Calculated properties

| crystal | symmetry | method | remark | result |
|---|---|---|---|---|
| Sr₇CuTi₆Ir₂O₂₄ | Cm | r2SCAN | the magnetic order is undecided | net spin moment 0.1 μ_B/atom |
| GeSiO₄ | I-4 | r2SCAN | - | depth of the in-gap state of the self-trapped hole 2.36 eV; self-trapping energy E_ST of a hole 1.00 eV |